Computed values

1. La-Au-In compound La2Au6In in Fm-3m, cubic: PET-MAD-S 1.6 (machine-learned potential) modulus of rigidity (Hill average) 12.16 GPa, isotropic Young's modulus in the Voigt–Reuss–Hill (VRH) scheme 34.95 GPa, stiffness matrix element C11 140.0 GPa, stiffness matrix element C12 69.02 GPa, stiffness matrix element C44 4.75 GPa, Hill-averaged Poisson ratio 0.437
2. CrO2 in R3m, on the lattice of MoO2: vdW-DF-cx (remark: doubtful: the result may have an error that comes from the set-up or the analysis) modulus of rigidity (Hill average) 33.70 GPa, isotropic Young's modulus in the Voigt–Reuss–Hill (VRH) scheme 73.88 GPa, stiffness matrix element C11 236.0 GPa, stiffness matrix element C12 55.30 GPa, stiffness matrix element C13 -15.71 GPa, stiffness matrix element C44 21.53 GPa
3. scandium titanium arsenide (Sc2TiAs3) in I4/mmm, tetragonal: PET-OMat-S (machine-learned potential) modulus of rigidity (Hill average) 53.14 GPa, isotropic Young's modulus in the Voigt–Reuss–Hill (VRH) scheme 133.7 GPa, stiffness matrix element C11 159.5 GPa, stiffness matrix element C12 85.69 GPa, stiffness matrix element C13 29.55 GPa, stiffness matrix element C33 220.2 GPa
4. InGa4PSb4 in I-4, tetragonal: MACE-MPA-0 (machine-learned potential) modulus of rigidity (Hill average) 25.63 GPa, isotropic Young's modulus in the Voigt–Reuss–Hill (VRH) scheme 65.53 GPa, stiffness matrix element C11 77.63 GPa, stiffness matrix element C12 31.89 GPa, stiffness matrix element C13 39.04 GPa, stiffness matrix element C33 68.89 GPa
5. Rh-Co-In-Al compound RhCoInAl in F-43m, cubic: MACE-MPA-0 (machine-learned potential) modulus of rigidity (Hill average) 61.50 GPa, isotropic Young's modulus in the Voigt–Reuss–Hill (VRH) scheme 163.2 GPa, stiffness matrix element C11 209.6 GPa, stiffness matrix element C12 130.5 GPa, stiffness matrix element C44 82.70 GPa, Hill-averaged Poisson ratio 0.327
6. Ga3Al3P4Sb2 in P3m1, on the lattice of Ga3Al3P4As2: PET-OMAD-S (machine-learned potential) modulus of rigidity (Hill average) 31.39 GPa, isotropic Young's modulus in the Voigt–Reuss–Hill (VRH) scheme 84.71 GPa, stiffness matrix element C11 135.6 GPa, stiffness matrix element C12 74.87 GPa, stiffness matrix element C13 64.53 GPa, stiffness matrix element C33 166.7 GPa
7. molybdenum zirconium titanium nitride (MoZr2TiN2) in Amm2, orthorhombic: PET-OMat-S (machine-learned potential) modulus of rigidity (Hill average) 94.89 GPa, isotropic Young's modulus in the Voigt–Reuss–Hill (VRH) scheme 245.4 GPa, Hill-averaged Poisson ratio 0.293, aggregate compressional wave velocity VP 6.854 km/s, S-wave velocity of the polycrystalline material 3.707 km/s, θD from elastic constants 508.6 K
8. Ag2ZnBr2I2 in P1, triclinic: DFT-r2SCAN modulus of rigidity (Hill average) 5.73 GPa, isotropic Young's modulus in the Voigt–Reuss–Hill (VRH) scheme 15.37 GPa, Hill-averaged Poisson ratio 0.342, aggregate compressional wave velocity VP 2.183 km/s, S-wave velocity of the polycrystalline material 1.070 km/s
9. molybdenum indium silicide (Mo6InSi) in P4/mmm, tetragonal: PET-OMAD-S (machine-learned potential) modulus of rigidity (Hill average) 43.84 GPa, isotropic Young's modulus in the Voigt–Reuss–Hill (VRH) scheme 123.4 GPa, stiffness matrix element C11 275.2 GPa, stiffness matrix element C12 182.2 GPa, stiffness matrix element C13 201.8 GPa, stiffness matrix element C33 264.8 GPa
10. Ta-Ru-Cu compound Ta8Ru3Cu in P4/mmm, tetragonal: MACE-MPA-0 (machine-learned potential) modulus of rigidity (Hill average) 65.23 GPa, isotropic Young's modulus in the Voigt–Reuss–Hill (VRH) scheme 179.4 GPa, stiffness matrix element C11 311.7 GPa, stiffness matrix element C12 215.8 GPa, stiffness matrix element C13 204.4 GPa, stiffness matrix element C33 291.4 GPa
11. lead ruthenium oxide (PbRuO3) in P21/m, monoclinic: DFT-r2SCAN modulus of rigidity (Hill average) 38.37 GPa, isotropic Young's modulus in the Voigt–Reuss–Hill (VRH) scheme 100.2 GPa, Hill-averaged Poisson ratio 0.306, aggregate compressional wave velocity VP 3.932 km/s, S-wave velocity of the polycrystalline material 2.078 km/s
12. Li3VO4 in I-43m: DFT-r2SCAN modulus of rigidity (Hill average) 73.34 GPa, isotropic Young's modulus in the Voigt–Reuss–Hill (VRH) scheme 177.0 GPa, stiffness matrix element C11 161.3 GPa, stiffness matrix element C12 70.39 GPa, stiffness matrix element C44 101.0 GPa
13. tantalum molybdenum silicide (Ta4MoSi3) in I4/mcm, tetragonal: SevenNet-l3i5 (machine-learned potential) modulus of rigidity (Hill average) 73.63 GPa, isotropic Young's modulus in the Voigt–Reuss–Hill (VRH) scheme 196.6 GPa, stiffness matrix element C11 347.2 GPa, stiffness matrix element C12 131.4 GPa, stiffness matrix element C13 132.7 GPa, stiffness matrix element C33 304.4 GPa
14. In4CdS3 in P2/c: PET-OMAD-S (machine-learned potential) modulus of rigidity (Hill average) 14.55 GPa, isotropic Young's modulus in the Voigt–Reuss–Hill (VRH) scheme 39.87 GPa, Hill-averaged Poisson ratio 0.370, aggregate compressional wave velocity VP 3.412 km/s, S-wave velocity of the polycrystalline material 1.552 km/s, θD from elastic constants 183.3 K
15. Ta-Mo compound Ta11Mo in Immm, orthorhombic: PET-MAD-S 1.6 (machine-learned potential) modulus of rigidity (Hill average) 45.40 GPa, isotropic Young's modulus in the Voigt–Reuss–Hill (VRH) scheme 123.2 GPa, Hill-averaged Poisson ratio 0.357, aggregate compressional wave velocity VP 3.558 km/s, S-wave velocity of the polycrystalline material 1.679 km/s, θD from elastic constants 214.9 K
16. Al-Ag compound AlAg3 in Pm-3m, cubic: PET-OMat-S (machine-learned potential) modulus of rigidity (Hill average) 19.83 GPa, isotropic Young's modulus in the Voigt–Reuss–Hill (VRH) scheme 55.60 GPa, stiffness matrix element C11 101.7 GPa, stiffness matrix element C12 90.50 GPa, stiffness matrix element C44 42.92 GPa, Hill-averaged Poisson ratio 0.402
17. magnesium zinc telluride (MgZn3Te4) in P-4m2, tetragonal: PET-OMat-S (machine-learned potential) modulus of rigidity (Hill average) 17.45 GPa, isotropic Young's modulus in the Voigt–Reuss–Hill (VRH) scheme 45.69 GPa, stiffness matrix element C11 68.58 GPa, stiffness matrix element C12 17.98 GPa, stiffness matrix element C13 32.25 GPa, stiffness matrix element C33 56.40 GPa
18. Ru8Sn in I4/mmm: PET-OMat-S (machine-learned potential) modulus of rigidity (Hill average) 121.2 GPa, isotropic Young's modulus in the Voigt–Reuss–Hill (VRH) scheme 312.8 GPa, stiffness matrix element C11 382.9 GPa, stiffness matrix element C12 187.4 GPa, stiffness matrix element C13 173.4 GPa, stiffness matrix element C33 397.5 GPa
19. Si5Se7 in C2/m, monoclinic: PET-OMat-S (machine-learned potential) (remark: doubtful: it relaxed to a cell whose proportions differ from the given one's by over 8%) modulus of rigidity (Hill average) 17.15 GPa, isotropic Young's modulus in the Voigt–Reuss–Hill (VRH) scheme 40.48 GPa, Hill-averaged Poisson ratio 0.180, aggregate compressional wave velocity VP 3.281 km/s, S-wave velocity of the polycrystalline material 2.050 km/s, θD from elastic constants 234.7 K
20. yttrium indium lead oxide (YInPb2O7) in Imma, orthorhombic: DFT-PBEsol modulus of rigidity (Hill average) 59.03 GPa, isotropic Young's modulus in the Voigt–Reuss–Hill (VRH) scheme 156.5 GPa, Hill-averaged Poisson ratio 0.325, aggregate compressional wave velocity VP 5.277 km/s, S-wave velocity of the polycrystalline material 2.685 km/s
21. Ti-V-Al compound Ti4VAl3 in I4/mmm, tetragonal: DFT-r2SCAN modulus of rigidity (Hill average) 55.45 GPa, isotropic Young's modulus in the Voigt–Reuss–Hill (VRH) scheme 145.6 GPa, stiffness matrix element C11 239.5 GPa, stiffness matrix element C12 32.10 GPa, stiffness matrix element C13 119.4 GPa, stiffness matrix element C33 146.9 GPa
22. Fe-Ni compound Fe13Ni in Amm2, orthorhombic: PET-OMat-S (machine-learned potential) modulus of rigidity (Hill average) 113.1 GPa, isotropic Young's modulus in the Voigt–Reuss–Hill (VRH) scheme 271.8 GPa, Hill-averaged Poisson ratio 0.201, aggregate compressional wave velocity VP 5.797 km/s, S-wave velocity of the polycrystalline material 3.545 km/s, θD from elastic constants 534.9 K
23. Ta-Zr-Fe compound Ta4ZrFe5 in P4/mmm, tetragonal, P = 6 GPa: PET-OMat-S (machine-learned potential) modulus of rigidity (Hill average) 64.89 GPa, isotropic Young's modulus in the Voigt–Reuss–Hill (VRH) scheme 177.0 GPa, stiffness matrix element C11 310.6 GPa, stiffness matrix element C12 165.1 GPa, stiffness matrix element C13 170.7 GPa, stiffness matrix element C33 311.4 GPa
24. indium gallium aluminum antimonide (InGaAl5Sb7) in R3m, rhombohedral: DFT-PBEsol modulus of rigidity (Hill average) 27.85 GPa, isotropic Young's modulus in the Voigt–Reuss–Hill (VRH) scheme 70.83 GPa, stiffness matrix element C11 93.59 GPa, stiffness matrix element C12 33.06 GPa, stiffness matrix element C13 27.92 GPa